Computed values

Calculations on SmTlPb₂ in No. 139 with r2SCAN meta-GGA (remark: 4f moments left out) yield a net magnetization of 0.00 μB/atom.
With r2SCAN+rVV10, we obtain for Mn5O8 in C2/m a net magnetization of 0.00 μB/atom.
Calculations on SiSBr₂ in No. 14 with r2SCAN+D4 yield a net magnetization of 0.00 μB/atom.
Calculations on CaMgPb in No. 216 with r2SCAN meta-GGA yield a net magnetization of 0.00 μB/atom.
With DFT (PBE), we obtain for LiNi₂Cl₆ in No. 43 a net magnetization of 0.00 μB/atom.
With r2SCAN meta-GGA, we obtain for CuSbF₆ (cuprous hexafluoroantimonate) in No. 148 a net magnetization of 0.00 μB/atom.
Calculations on K₂GeSe₃ in No. 2 with HSE06 hybrid DFT yield a net magnetization of 0.00 μB/atom.
With r2SCAN meta-GGA, we obtain for HgHfSe2 in R-3m a net magnetization of 0.00 μB/atom.
With r2SCAN meta-GGA, we obtain for Sr₂NiH₅ in No. 107 a net magnetization of 0.00 μB/atom.
Calculations on Y3IrI3 in P21/m with r2SCAN meta-GGA yield a net magnetization of 0.00 μB/atom.
With r2SCAN+U, we obtain for Co₃O₅ in No. 15 (remark: the magnetic order is undecided) a net magnetization of 0.12 μB/atom.
Calculations on ScTaB₄ in No. 47 with r2SCAN meta-GGA yield a net magnetization of 0.00 μB/atom.
With r2SCAN meta-GGA, we obtain for KCuZrTe₃ in No. 63 a net magnetization of 0.00 μB/atom.
With r2SCAN meta-GGA, we obtain for MnNbO₄ in No. 14 a net magnetization of 0.00 μB/atom.
Calculations on Cs4Au6S5 in P31m with DFT (PBE) yield a net magnetization of 0.00 μB/atom.
Calculations on MnFe4Rh2 in I4/mmm with r2SCAN meta-GGA yield a net magnetization of 2.43 μB/atom.
Calculations on Re8In2P in P4/mmm with r2SCAN meta-GGA yield a net magnetization of 0.00 μB/atom.
With DFT (PBE), we obtain for CrMnB in No. 46 a net magnetization of 0.00 μB/atom.
With r2SCAN+rVV10, we obtain for Tl₃TiTe₅ in No. 193 (remark: the magnetic order is undecided) a net magnetization of 0.11 μB/atom.
With r2SCAN meta-GGA, we obtain for Mg₃(O₂)₄ in No. 166 (remark: the magnetic order is undecided) a net magnetization of 0.00 μB/atom.
With PBE+U, we obtain for Cs₃CoFeO₅ in No. 6 a net magnetization of 0.00 μB/atom.
With r2SCAN meta-GGA, we obtain for KLaHf₂S₆ in No. 162 a net magnetization of 0.00 μB/atom.
Calculations on Pb₂Al₂Sb₂Te₃ in No. 166 with r2SCAN+rVV10 yield a net magnetization of 0.00 μB/atom.
Calculations on SrAu4Cd2 in I4/mmm with r2SCAN meta-GGA yield a net magnetization of 0.00 μB/atom.